Calculations on a 2D sheet of HfVSe4 (P21/m, No. 11) (layer count 1) with PBEsol+DMFT yield a highest long-lived on-site d-electron moment in the paramagnetic (PM) phase of 0.951 Bohr magnetons, a maximum equal-time d-shell moment of 1.991 Bohr magnetons and an effective mass enhancement of 1.831.
Calculations on the point defect Cd_{Cu} in Ca2CuN2 (I4/mmm, No. 139) (1/9 substitution) with rev-vdW-DF2 yield a density of electronic states g(E) within roughly 0.4 eV on either side of the Fermi level of 0.569 states/eV per atom.
With DFT-PBEsol, we obtain for MnRh6Cd5 (Cmmm, No. 65) an average volume per atom of 15.6 Å^3/atom.
In experiments on GeO2 (phase not stated), the formation enthalpy is -128.6 kcal/mol (298 K). With LAK, we obtain for beta-quartz germania (remark: doubtful: it includes the strain energy of another functional's geometry) an enthalpy of formation of -1.80 eV/atom.
With HISS, we obtain for MgCd2ZnSe4(11-20) (P3m1, No. 156) (6.3 Å slab) (remark: doubtful: it includes the strain energy of another functional's geometry) a γ_surf of 0.38 J/m².
With r²SCAN+SOC, we obtain for the point defect Hg_{Ga} (site 6 of 6) in In2Ga6P7As (R3m, No. 160) (1/18 substitution) (remark: doubtful: it includes the strain energy of another functional's geometry) a substitution energy of 1.88 eV.
Calculations on the point defect P_{Mg} in zincblende magnesium telluride (1/16 substitution) with DFT (LDA) yield a total spin magnetic moment of the cell of 0.996 Bohr magnetons and a largest on-site spin moment of 0.258 Bohr magnetons.
With MACE-MPA-0 (machine-learned potential), we obtain for Y2InGaAl4 (P4/mmm, No. 123) a mixing energy relative to YGaAl2 and YInAl2 in the P4/mmm structure of 2.230 meV/atom.